DFT results

We ran HSE06 hybrid DFT on K2IBr3 (space group C2/m) and found that its direction-averaged hole mass m_h (harmonic mean) is 2.690 mₑ, its highest phonon frequency at q = 0 for the cell used in the calculation is 182.1 cm-1 and its enthalpy of mixing ΔH_mix from the C2/m end members KBr₂ and KI₂ is -76.62 meV atom⁻¹.
When tetragonal LaGe₂TaO₈ (space group I4̄m2, No. 119) is calculated with DFT (PBEsol) (remark: doubtful), the direction-averaged hole mass m_h (harmonic mean) is 0.837 mₑ.
We ran DFT (PBEsol) on Ga4BNP4 (space group Cm) and found that its direction-averaged hole mass m_h (harmonic mean) is 0.235 mₑ.
When orthorhombic MgP₂ (space group Pna2₁, No. 33) is calculated with r2SCAN meta-GGA, the direction-averaged hole mass m_h (harmonic mean) is 0.850 mₑ, the shear modulus (VRH average) is 25.20 GPa, the polycrystalline Young's modulus (Hill) is 66.25 GPa, the VRH Poisson's ratio is 0.315 and the polycrystalline P-wave velocity is 6.697 km/s.